Calculated properties

GaSb (F-43m) with Be on 1.56% of the Ga sites (2.7×10²⁰ cm⁻³), periodic array of neutral dopants, at the undoped r2SCAN+rVV10 lattice, no spin-orbit coupling
functional: LAK on r²SCAN geometries
remark: not checked against measurements
shift of the valence band edge on doping (aligned at the host's cores): 0.027 eV
spectral weight kept by the valence band edge: 99 %
share of the valence band edge on Be: 0.3 %
shift of the conduction band edge on doping (aligned at the host's cores): 0.033 eV
spectral weight kept by the conduction band edge: 98 %
share of the conduction band edge on Be: 0.2 %

cubic BN (F-43m) doped with Ge on 6.25% of the B sites (5.3×10²¹ cm⁻³), periodic array of neutral dopants, at the undoped r2SCAN lattice, no spin-orbit coupling
functional: LAK on r²SCAN geometries
remark: not checked against measurements
shift of the valence band edge on doping (aligned at the host's cores): -0.135 eV
spectral weight kept by the valence band edge: 96 %
share of the valence band edge on Ge: 1.9 %
shift of the conduction band edge on doping (aligned at the host's cores): -0.498 eV
spectral weight kept by the conduction band edge: 97 %
share of the conduction band edge on Ge: 16 %

GaN (P63mc) with In on 6.25% of the Ga sites (2.7×10²¹ cm⁻³), periodic array of neutral dopants, at the undoped r2SCAN lattice, no spin-orbit coupling
functional: HSE06 on r²SCAN geometries
remark: not checked against measurements
shift of the valence band edge on doping (aligned at the host's cores): 0.065 eV
spectral weight kept by the valence band edge: 91 %
share of the valence band edge on In: 4.3 %
shift of the conduction band edge on doping (aligned at the host's cores): -0.075 eV
spectral weight kept by the conduction band edge: 99 %
share of the conduction band edge on In: 4.6 %

AlSb (space group F-43m) doped with O to 1.1×10²¹ cm⁻³ (6.25% substitution of Sb), periodic array of neutral dopants, at the undoped r2SCAN+rVV10 lattice, site symmetry 3m, no spin-orbit coupling
functional: HSE06 on r²SCAN geometries
remark: not checked against measurements
shift of the valence band edge on doping (aligned at the host's cores): -0.050 eV
spectral weight kept by the valence band edge: 68 %
share of the valence band edge on O: 0.9 %
spin splitting of the valence band edge (minority minus majority): -0.012 eV
shift of the conduction band edge on doping (aligned at the host's cores): 0.032 eV
spectral weight kept by the conduction band edge: 73 %

cubic BN (F-43m) doped with Si on 3.12% of the N sites (2.7×10²¹ cm⁻³), periodic array of neutral dopants, at the undoped r2SCAN lattice, site symmetry 3m, no spin-orbit coupling
functional: LAK on r²SCAN geometries
remark: not checked against measurements; another form is close in energy, and other methods may prefer it
shift of the valence band edge on doping (aligned at the host's cores): -0.421 eV
spectral weight kept by the valence band edge: 69 %
share of the valence band edge on Si: 2.8 %
spin splitting of the valence band edge (minority minus majority): 0.068 eV
shift of the conduction band edge on doping (aligned at the host's cores): -0.027 eV
spectral weight kept by the conduction band edge: 96 %

InAlP₂ (space group P-4m2) in which Si replaces 3.12% of the In atoms (3.4×10²⁰ cm⁻³), ordered alloy, periodic array of neutral dopants, at the undoped r2SCAN lattice, no spin-orbit coupling
functional: LAK on r²SCAN geometries
remark: not checked against measurements
shift of the valence band edge on doping (aligned at the host's cores): -0.017 eV
spectral weight kept by the valence band edge: 97 %
share of the valence band edge on Si: 0.1 %
shift of the conduction band edge on doping (aligned at the host's cores): -0.076 eV
spectral weight kept by the conduction band edge: 89 %
share of the conduction band edge on Si: 4.9 %

MgZnO₂ (Pmc21) with 12.5% of the Mg sites occupied by Ga (2.6×10²¹ cm⁻³), ordered alloy, periodic array of neutral dopants, at the undoped r2SCAN lattice, no spin-orbit coupling
functional: LAK on r²SCAN geometries
remark: not checked against measurements
shift of the valence band edge on doping (aligned at the host's cores): -0.089 eV
spectral weight kept by the valence band edge: 97 %
share of the valence band edge on Ga: 0.4 %
shift of the conduction band edge on doping (aligned at the host's cores): -0.289 eV
spectral weight kept by the conduction band edge: 96 %
share of the conduction band edge on Ga: 6.8 %

ZnO (P63mc) with Lu on 1.39% of the Zn sites (5.9×10²⁰ cm⁻³), periodic array of neutral dopants, at the undoped r2SCAN lattice, no spin-orbit coupling
functional: r2SCAN meta-GGA
remark: not checked against measurements
shift of the valence band edge on doping (aligned at the host's cores): -0.018 eV
spectral weight kept by the valence band edge: 96 %
share of the valence band edge on Lu: 0.1 %
shift of the conduction band edge on doping (aligned at the host's cores): -0.003 eV
spectral weight kept by the conduction band edge: 99 %
share of the conduction band edge on Lu: 1.0 %

InGaZnO₄ (R3m) doped with zirconium to 4.9×10²⁰ atoms/cm³ (4% of the indium sites), crystal with Ga and Zn in separate layers, periodic array of neutral dopants, at the undoped r2SCAN lattice, no spin-orbit coupling
functional: r2SCAN meta-GGA
remark: not checked against measurements
shift of the valence band edge on doping (aligned at the host's cores): -0.003 eV
spectral weight kept by the valence band edge: 99 %
share of the valence band edge on Zr: 0.0 %
shift of the conduction band edge on doping (aligned at the host's cores): 0.024 eV
spectral weight kept by the conduction band edge: 99 %
share of the conduction band edge on Zr: 0.3 %

BAs (F-43m) with Ge on 3.12% of the As sites (1.1×10²¹ cm⁻³), periodic array of neutral dopants, at the undoped r2SCAN lattice, no spin-orbit coupling
functional: r2SCAN meta-GGA
remark: not checked against measurements
shift of the valence band edge on doping (aligned at the host's cores): 0.143 eV
spectral weight kept by the valence band edge: 97 %
share of the valence band edge on Ge: 4.1 %
shift of the conduction band edge on doping (aligned at the host's cores): 0.076 eV
spectral weight kept by the conduction band edge: 99 %
share of the conduction band edge on Ge: 1.0 %

AlSb (space group F-43m) doped with 2.7×10²⁰ cm⁻³ Be occupying 1.56% of the Al sublattice, periodic array of neutral dopants, at the undoped r2SCAN+rVV10 lattice, no spin-orbit coupling
functional: TASK on r²SCAN geometries
remark: not checked against measurements
shift of the valence band edge on doping (aligned at the host's cores): 0.050 eV
spectral weight kept by the valence band edge: 98 %
share of the valence band edge on Be: 0.4 %
shift of the conduction band edge on doping (aligned at the host's cores): 0.029 eV
spectral weight kept by the conduction band edge: 100 %
share of the conduction band edge on Be: 0.3 %

orthorhombic MgZnO₂ (Pmc2₁) doped with F at 1.56% of the O sites, i.e. 6.6×10²⁰ F per cm³, ordered alloy, periodic array of neutral dopants, site beside 2 Mg and 2 Zn, at the undoped r2SCAN lattice, site symmetry m, no spin-orbit coupling
functional: r2SCAN meta-GGA
remark: not checked against measurements; another form is close in energy, and other methods may prefer it
shift of the valence band edge on doping (aligned at the host's cores): -0.010 eV
spectral weight kept by the valence band edge: 94 %
share of the valence band edge on F: 0.0 %
shift of the conduction band edge on doping (aligned at the host's cores): -0.069 eV
spectral weight kept by the conduction band edge: 99 %
share of the conduction band edge on F: 0.6 %

Zn2SnO4 (P4122) with Cl on 6.25% of the O sites (3.1×10²¹ cm⁻³), periodic array of neutral dopants, site beside 3 Zn and 1 Sn, at the undoped r2SCAN lattice, no spin-orbit coupling
functional: r2SCAN meta-GGA
remark: not checked against measurements
shift of the valence band edge on doping (aligned at the host's cores): -0.092 eV
spectral weight kept by the valence band edge: 85 %
share of the valence band edge on Cl: 1.4 %
shift of the conduction band edge on doping (aligned at the host's cores): -0.045 eV
spectral weight kept by the conduction band edge: 95 %
share of the conduction band edge on Cl: 2.7 %

InSb (F-43m) with Sn on 3.12% of the Sb sites (4.5×10²⁰ cm⁻³), periodic array of neutral dopants, at the undoped r2SCAN+rVV10 lattice, no spin-orbit coupling
functional: HSE06 on r²SCAN geometries
remark: not checked against measurements
shift of the valence band edge on doping (aligned at the host's cores): 0.106 eV
spectral weight kept by the valence band edge: 96 %
share of the valence band edge on Sn: 4.3 %
shift of the conduction band edge on doping (aligned at the host's cores): 0.067 eV
spectral weight kept by the conduction band edge: 99 %
share of the conduction band edge on Sn: 1.2 %

SiGe (F-43m) with Se on 6.25% of the Ge sites (1.5×10²¹ cm⁻³), ordered alloy, periodic array of neutral dopants, at the undoped r2SCAN lattice, no spin-orbit coupling
functional: LAK on r²SCAN geometries
remark: not checked against measurements; its carriers are neither clearly free nor bound
shift of the valence band edge on doping (aligned at the host's cores): -0.185 eV
spectral weight kept by the valence band edge: 95 %
share of the valence band edge on Se: 3.2 %

InGaZnO₄ (R3m) doped with lanthanum to 7.7×10²⁰ atoms/cm³ (6.25% of the zinc sites), crystal with Ga and Zn in separate layers, periodic array of neutral dopants, at the undoped r2SCAN lattice, no spin-orbit coupling
functional: r2SCAN meta-GGA
remark: not checked against measurements
shift of the valence band edge on doping (aligned at the host's cores): -0.081 eV
spectral weight kept by the valence band edge: 86 %
share of the valence band edge on La: 0.1 %
shift of the conduction band edge on doping (aligned at the host's cores): 0.023 eV
spectral weight kept by the conduction band edge: 96 %
share of the conduction band edge on La: 0.4 %